Simulation summary

* rhombohedral TaMoS₄ (space group R3m, rhombohedral): vdW-DF3-opt1 density of states within about 0.4 eV of the Fermi level 0.348 states/eV per atom